Cu (copper) (Fm-3m), (100) cleavage through a layer of substitutional Rh on Cu sites, 3.92 Rh atoms/nm² (1 per 4 primitive surface cells), charge-neutral supercell, cleaved between atomic layers 1.79 Å apart by r2SCAN meta-GGA (remark: not checked against measurements) => rigid ΔW_sep per Rh atom (doped minus pure crystal) 0.39 eV, maximum traction under rigid separation 25.5 GPa, relative change in cohesive strength (peak traction) vs. the pure crystal 8.3 %